Calculated properties

ωB97M-V//r2SCAN+rVV10 predicts that RuCpEt(CO)2 adsorbed on amorphous SiO2 with 4.1 Si-CH3 per nm² (coverage 0.69 per nm², intact) (remark: not checked against measurements; one small patch, and a learned potential made the glass) has an electronic adsorption energy ΔE_ads, exothermic negative of -0.69 eV.

optB88-vdW//r2SCAN+rVV10 predicts that the reaction F* + SiMe3(NMe2) → NMe2* + SiMe3F (SiMe3(NMe2) = (dimethylamino)trimethylsilane) on a-Al₂O₃ surface covered with fluorine at 7.2 atoms/nm² (1.11 nm² periodic slab model) (remark: r2SCAN+rVV10 missed its lab check on barriers; one patch of a glass that a learned potential made; other bonds change too; the slab has a lower form) has a reaction barrier from the adsorbed state of 1.82 eV and a transition-state energy relative to the separated reactants of -0.21 eV.

r2SCAN+rVV10 gives a T-phase (P42/nmc) HfO₂ (110) film with 6 layers of metal ions and vacuum on both sides (Miller indices referred to a 3.6 × 3.6 × 5.2 Å cell, 1 NH₃ adsorbed per 26 Å² surface cell on each side) (remark: not checked against measurements; the film left that phase as it relaxed, and what it became depends on the search) a surface excess energy per unit area relative to the parent crystal and gaseous NH₃ at 0 K, averaged over both sides of 0.606 J/m^2 and an energy with respect to the bulk monoclinic (P21/c) phase and isolated NH₃ at 0 K of 291.8 meV per cation.

harmonic transition-state theory on r2SCAN+rVV10//rev-vdW-DF2 predicts that cyclo[CH(O)CHCH₂CH₂CHCH]* + O* → cyclo[CH(O)CHCH₂CHCHCH]* + OH* on Ir(211) (remark: the same calculation in rev-vdW-DF2 missed its lab check on barriers) has a log10 of the forward rate constant in s⁻¹ at 200 °C, per site at unit coverages of -0.1, a log10 of the forward rate constant in s⁻¹ at 300 °C, per site at unit coverages of 2.1, a log10 of the forward rate constant in s⁻¹ at 400 °C, per site at unit coverages of 3.7 and a base-10 logarithm of the per-site reverse rate constant in s⁻¹ at 300 °C and unit coverages of -3.0.

rev-vdW-DF2//r2SCAN+rVV10 predicts that the reaction MoF6 → MoF5* + F* at a full inhibitor layer of acetic acid (bound by AcOH → C2H3O2* + ½ H2; 5.6 per nm²) on clean TiN(100) (1.78 nm² periodic slab model) (remark: not checked against measurements; other bonds change too; the inhibitors move aside, over an unknown barrier) has a reaction energy from the separated reactants to the adsorbed products of -1.26 eV.

LAK on r2SCAN geometries predicts that an In atom (neighbours O at 2.04, 2.10, 2.17, 2.29 and 2.34 Å; nearest metal Zn at 3.05 Å; 2.49 Å from the defect) at interstitial H (charge +1; as a hydroxyl; nearest metals In at 2.5 Å, In at 2.6 Å, In at 2.7 Å, In at 2.7 Å and In at 3.0 Å) in amorphous oxide with a metal composition of In:Ga:Zn = 5:1:3 (remark: such values missed their lab check, which had only other elements; a learned potential made the glass) has a ¹¹⁵In C_Q of 296 MHz and a quadrupole asymmetry parameter η of 0.44.

r2SCAN+rVV10//rev-vdW-DF2 predicts that the surface dissociation step CH₂CH* + * → CH₂C* + H* on Al/Ir-terminated IrAl(110) (remark: not checked against measurements) has a ΔE_rxn (species adsorbed separately) of 0.02 eV.

HSE predicts that V_O near the a-HfO₂/a-InGa₃Zn₂O₈ interface (d = 0.9 Å from interface 2 into a-HfO₂, first shell 2 Hf / 1 Zn) (remark: one site in one model; one charge is only metastable; not converged with the cell's size; a lower structure may be missing; this method missed its lab check; includes rebonding) has a Franck–Condon (vertical) transition level from charge +1 to +2, above Ev of a-InGa₃Zn₂O₈ of 1.87 eV, an energy gained by relaxing the defect in charge state +2 from the geometry of charge state +1 of 1.87 eV and a configuration coordinate displacement ΔQ for the +2/+1 transition of 12.2 amu^½ Å.

optB88-vdW//rev-vdW-DF2 gives the surface reaction RuH₂(ads) + H(ads) → RuH(ads) + H₂(ads) on Ru(0001) (remark: the same calculation in rev-vdW-DF2 missed its lab check) an activation barrier from reactants adsorbed at infinite separation of 1.00 eV.

optB88-vdW//rev-vdW-DF2 predicts that the elementary step Nb(CH₃)₃Cl₂* + * → Nb(CH₃)₂Cl₂* + CH₃* on Si-terminated NbSi₂(101̄2) (remark: this method puts whole depositions too far uphill; the surface itself rearranges) has a ΔE_rxn (species adsorbed separately) of -1.53 eV.

CCSD(T)//ωB97X-D3(BJ) gives gaseous AlH2(NEtMe2) (name: (ethyldimethylamine)dihydridoaluminium) (remark: not checked against measurements) an ionisation energy (vertical) of 5.99 eV, an adiabatic ionization energy of 5.06 eV, an adiabatic electron affinity of 0.29 eV and an anion vertical detachment energy of 0.79 eV.

HSE06+rVV10 on r2SCAN+rVV10 geometries predicts that Zr single atom on pristine 1T-phase TiS₂ monolayer, free-standing (remark: not checked against measurements) has a through-sheet diffusion barrier from where the atom lands of 1.20 eV.